Calculated properties

[HSE06] Ge2Te3 (C2/m): computed band-gap energy = 1.17 eV